{"formula": "ordered LaYTe0.5Se1.5At2", "sg": "Cm", "xc": "SCAN+rVV10", "energy of formation [eV/atom]": -1.82}
{"formula": "CuBO2", "sg": "I-42d", "xc": "HSE", "theoretical smallest direct gap [eV]": 3.095}
{"formula": "WO2", "sg": "Fm-3m", "xc": "WC", "density of states within about 0.2 eV of the Fermi level [states/eV per atom]": 1.423, "mean Fermi velocity [10⁵ m/s]": 2.084}
{"formula": "Ca2GeP2", "sg": "Cmc2_1", "xc": "mBEEF", "energy of formation [eV/atom]": -0.87}
{"formula": "2H-YCuO2", "sg": "P6_3/mmc", "case": "+1% (0001) biaxial strain, out-of-plane dimension fixed", "xc": "BLYP", "energy relative to the unstrained cell [meV/atom]": 1.753, "mean in-plane stress, positive in tension [GPa]": 2.173}
{"formula": "ordered Mg0.25Cd0.75Se0.25S0.75", "sg": "Amm2", "xc": "GGA-PBEsol", "transverse speed of sound in a polycrystal [km/s]": 1.946, "elastic Debye temperature [K]": 223.2}
{"formula": "K3Ag3BiP", "sg": "R3m", "xc": "SevenNet-0 (machine-learned potential)", "shear modulus (Hill average) [GPa]": 6.07, "Young's modulus (Hill average) [GPa]": 16.19, "highest zone-centre vibration of the computed cell [cm⁻¹]": 281.6, "energy of mixing from K3Ag3Bi2 and K3Ag3P2 in the R-3m structure [meV/atom]": 19.04, "Poisson's ratio (Hill average)": 0.334, "longitudinal speed of sound in a polycrystal [km/s]": 2.317}
{"formula": "ordered Mg0.75Zn0.25O", "sg": "P-6m2", "case": "at 6 GPa", "xc": "HSE", "theoretical smallest direct gap [eV]": 4.705}
{"formula": "LaCdSi", "sg": "I4_1md", "xc": "r²SCAN", "energy of formation [eV/atom]": -0.56}
{"formula": "LiPdIn2", "sg": "Fm-3m", "xc": "GGA-PBEsol", "density of states within about 0.2 eV of the Fermi level [states/eV per atom]": 0.262, "mean Fermi velocity [10⁵ m/s]": 10.45, "shear modulus (Hill average) [GPa]": 32.30, "Young's modulus (Hill average) [GPa]": 85.75, "elastic constant C11 [GPa]": 99.84, "elastic constant C12 [GPa]": 74.31}
{"formula": "ordered Cs0.5Rb0.5H2N", "sg": "Pm", "xc": "PET-OMAD-S (machine-learned potential)", "shear modulus (Hill average) [GPa]": 8.79, "Young's modulus (Hill average) [GPa]": 21.37, "Poisson's ratio (Hill average)": 0.215, "longitudinal speed of sound in a polycrystal [km/s]": 2.722, "transverse speed of sound in a polycrystal [km/s]": 1.640, "elastic Debye temperature [K]": 214.7}
{"formula": "NbMoAl10", "sg": "P312", "xc": "r²SCAN", "lattice constant a [Å]": 4.921, "lattice constant c [Å]": 8.903, "density [g/cm³]": 4.080, "mean distance to the nearest neighbour [Å]": 2.752}
{"formula": "ThCr2Si2-type LaCo2P2", "sg": "I4/mmm", "xc": "MACE-MPA-0 (machine-learned potential)", "volume [Å³/atom]": 16.0}
{"formula": "HfZr3O8", "sg": "C222", "xc": "GGA-PBEsol", "remark": "without LO-TO splitting", "top optical phonon [cm-1]": 785}
{"formula": "Ir3Ga2Al", "sg": "P4/mmm", "case": "+1.5% (001) biaxial strain, out-of-plane dimension fixed", "xc": "SevenNet-0 (machine-learned potential)", "energy relative to the unstrained cell [meV/atom]": 8.463, "mean in-plane stress, positive in tension [GPa]": 6.115}
{"formula": "BaPdSb", "sg": "P-6m2", "case": "cell parameters taken from BaPdAs", "xc": "r2SCAN-L", "density of states within about 0.2 eV of the Fermi level [states/eV per atom]": 0.594, "mean Fermi velocity [10⁵ m/s]": 4.761}